Computed values

rhombohedral bismuth selenide in R-3m, Er dopant on a Bi site (ErBi), atoms exchanged with reservoirs of the pure elements / HSE06 (remark: the guest's 4f shell is frozen; not checked against measurements) / formation energy with Fermi level in mid gap: -4.20 eV / most stable charge with Fermi level in mid gap: 0.00 e / formation energy with Fermi level at valence band top (charge 0): -4.20 eV
Mg3CdTe4 in P-43m, Ar in an interstitial position (Ar_i), chemically ordered alloy, elemental reservoirs (Δμ_i = 0 for all species) / rev-vdW-DF2 with HSE06 band edges (remark: a lower state may be missing; not checked against measurements) / formation energy with Fermi level in mid gap: 1.66 eV / most stable charge with Fermi level in mid gap: 0.00 e
InAlP2 in P-4m2, Pt in an interstitial position (Pt_i), atoms exchanged with reservoirs of the pure elements / rev-vdW-DF2 with HSE06 band edges (remark: a lower state may be missing; not checked against measurements) / formation energy with Fermi level in mid gap: 1.37 eV / most stable charge with Fermi level in mid gap: 0.00 e
HZO in Cmmm, Cu dopant on a Hf site (CuHf), atoms exchanged with reservoirs of the pure elements / r²SCAN with HSE06 band edges (remark: not checked against measurements) / formation energy with Fermi level in mid gap: 9.45 eV / most stable charge with Fermi level in mid gap: -2 e
Zn4SeS3 in P-43m, O dopant on a Se site (OSe), chemically ordered alloy, elemental reservoirs (Δμ_i = 0 for all species) / r²SCAN with HSE06 band edges (remark: not checked against measurements) / formation energy with Fermi level in mid gap: -0.85 eV / most stable charge with Fermi level in mid gap: 0.00 e
lead zirconate in Pbam, Ag dopant on a Zr site (AgZr), atoms exchanged with reservoirs of the pure elements / rev-vdW-DF2 with HSE06 band edges (remark: not checked against measurements) / formation energy with Fermi level in mid gap: 9.19 eV / most stable charge with Fermi level in mid gap: -3 e
Al7BN8 in Cm, Pb dopant on an Al site (PbAl), ordered alloy, 4b site with 4 N nearest neighbors at an average distance of 1.90 Å, chemical potentials set to those of the pure elements / rev-vdW-DF2 with HSE06 band edges (remark: not checked against measurements) / formation energy with Fermi level in mid gap: 6.31 eV / most stable charge with Fermi level in mid gap: 1 e
Ge4SeS3 in P-1, Be dopant on a Ge site (BeGe), ordered alloy, 2i site 3-fold coordinated by S, average bond length 2.44 Å, elemental reservoirs / HSE06 (remark: a lower state may be missing; not checked against measurements) / formation energy with Fermi level in mid gap: -1.00 eV / most stable charge with Fermi level in mid gap: 0.00 e / formation energy with Fermi level at valence band top (charge 0): -1.00 eV
tetragonal PbTiO3 in P4mm, Cd on Pb's site, with the pure elements as reservoirs / HSE06 (remark: not checked against measurements) / formation energy with Fermi level in mid gap: 0.51 eV / most stable charge with Fermi level in mid gap: 0.00 e / formation energy with Fermi level at valence band top (charge 0): 0.51 eV
wurtzite cadmium selenide, Ni dopant on a Cd site (NiCd), atoms exchanged with reservoirs of the pure elements / r²SCAN+rVV10 with HSE06 band edges (remark: not checked against measurements) / formation energy with Fermi level in mid gap: 1.43 eV / most stable charge with Fermi level in mid gap: 0.00 e
tausonite (strontium titanate), Be dopant on a Ti site (BeTi), atoms exchanged with reservoirs of the pure elements / HSE06 (remark: a hybrid suits this metal reservoir poorly; not checked against measurements) / formation energy with Fermi level in mid gap: 5.67 eV / most stable charge with Fermi level in mid gap: -2 e / formation energy with Fermi level at valence band top (charge +2): 4.65 eV / formation energy with Fermi level at valence band top (charge -2): 9.00 eV
wurtzite CdS in P63mc, Pd on Cd's site, with the pure elements as reservoirs / HSE06 (remark: a hybrid suits this metal reservoir poorly; not checked against measurements) / formation energy with Fermi level in mid gap: 2.24 eV / most stable charge with Fermi level in mid gap: 0.00 e / formation energy with Fermi level at valence band top (charge +1): 1.75 eV / formation energy with Fermi level at valence band top (charge 0): 2.24 eV / formation energy with Fermi level at valence band top (charge -1): 3.76 eV